| Crystal | Space group | Functional | Remark | Result | expt. |
|---|---|---|---|---|---|
| zinc silicon nitride | R3m | PBEsol+D3(BJ) | doubtful: it includes the strain energy of another functional's geometry | E_f -0.64 eV atom⁻¹ | - |
| AlB2-type scandium diboride | - | GGA-PBEsol | - | electronic DOS in a window of about ±0.2 eV centered on the Fermi energy 0.307 states/eV per atom; Fermi-surface average of v_F 6.070 10⁵ m/s; intraband plasma frequency ω_p (isotropic average) 5.682 eV; free-carrier plasma energy in the ab plane 5.821 eV; Drude ħω_p (c-axis component) 5.394 eV; product of resistivity and electron mean free path, averaged over directions 9.628 10⁻¹⁶ Ω m² | - |
| SrZn2As2 | P-3m1 | LDA | - | atomic volume 21.0 Å³/atom | - |
| zinc-blende ZnSe | - | WC | - | effective mass of electrons 0.09 m0 | electron mass = 0.14 m_e (zincblende, 300 K) |